First-principles data

Rb2IrBrCl5 [I4mm] was studied in r2SCAN+rVV10, where its nearest neighbours (Ir–Cl) equals 2.33 Å, its nearest neighbours (Ir–Br) equals 2.46 Å and its nearest neighbours (Rb–Cl) equals 3.48 Å.